[r²SCAN+rVV10] Tl4Ta2S11 (P-1, triclinic): band gap pressure coefficient = -75.3 meV/GPa, computed ∂Eg/∂(ln V) = 1.68 eV, computed volume deformation potential of the minimum direct band gap = 1.65 eV, bulk modulus under hydrostatic loading = 22.3 GPa
[r²SCAN+U] Ca2NiF6 (P42/mnm, tetragonal): band gap pressure coefficient = 11.1 meV/GPa, computed ∂Eg/∂(ln V) = -0.95 eV, computed volume deformation potential of the minimum direct band gap = -1.29 eV, fractional change in magnetic moment per fractional change in volume = -0.02, bulk modulus under hydrostatic loading = 85.4 GPa
[r²SCAN+rVV10] C4H3Cl4O4Rb (P-1, triclinic): band gap pressure coefficient = -29.8 meV/GPa, computed ∂Eg/∂(ln V) = 0.39 eV, computed volume deformation potential of the minimum direct band gap = 0.09 eV, bulk modulus under hydrostatic loading = 13.1 GPa
[r²SCAN+U] perovskite TbCrO3 (remark: 4f levels left out; 4f moments left out): band gap pressure coefficient = 3.6 meV/GPa, computed ∂Eg/∂(ln V) = -0.75 eV, fractional change in magnetic moment per fractional change in volume = 0.26, bulk modulus under hydrostatic loading = 209 GPa
[r²SCAN+U] CuCo2F6 (P42/mnm, tetragonal): band gap pressure coefficient = 2.2 meV/GPa, computed ∂Eg/∂(ln V) = -0.26 eV, computed volume deformation potential of the minimum direct band gap = -0.41 eV, fractional change in magnetic moment per fractional change in volume = 0.07, bulk modulus under hydrostatic loading = 120 GPa
[r2SCAN] KH2PO2 (C2/c, monoclinic): band gap pressure coefficient = 81.0 meV/GPa, computed ∂Eg/∂(ln V) = -1.34 eV, computed volume deformation potential of the minimum direct band gap = -1.34 eV, bulk modulus under hydrostatic loading = 16.5 GPa
[r2SCAN] Li7Cu2N3 (R-3m, rhombohedral): band gap pressure coefficient = -19.2 meV/GPa, computed ∂Eg/∂(ln V) = 1.28 eV, computed volume deformation potential of the minimum direct band gap = 0.80 eV, bulk modulus under hydrostatic loading = 66.8 GPa
[r²SCAN+U] Zn3Al4Cr2O12 (C2/m, monoclinic): band gap pressure coefficient = 9.2 meV/GPa, computed ∂Eg/∂(ln V) = -1.92 eV, fractional change in magnetic moment per fractional change in volume = 0.15, bulk modulus under hydrostatic loading = 207 GPa
[r²SCAN+U] BaWF6 (C2/m, monoclinic): band gap pressure coefficient = -9.2 meV/GPa, computed ∂Eg/∂(ln V) = 0.37 eV, computed volume deformation potential of the minimum direct band gap = 0.22 eV, fractional change in magnetic moment per fractional change in volume = 0.02, bulk modulus under hydrostatic loading = 39.9 GPa
[r²SCAN+rVV10] C14H21NO4 (P-1, triclinic): band gap pressure coefficient = -43.0 meV/GPa, computed ∂Eg/∂(ln V) = 0.49 eV, computed volume deformation potential of the minimum direct band gap = 0.44 eV, bulk modulus under hydrostatic loading = 11.4 GPa
[r²SCAN+U] CaMnF5 (C2/c): band gap pressure coefficient = -11.9 meV/GPa, computed ∂Eg/∂(ln V) = 0.89 eV, computed volume deformation potential of the minimum direct band gap = 0.32 eV, fractional change in magnetic moment per fractional change in volume = 0.12, bulk modulus under hydrostatic loading = 75.2 GPa
[r2SCAN] Al4SnO7 (Pmn21, orthorhombic): band gap pressure coefficient = 3.4 meV/GPa, computed ∂Eg/∂(ln V) = -0.17 eV, computed volume deformation potential of the minimum direct band gap = -1.13 eV, bulk modulus under hydrostatic loading = 51.8 GPa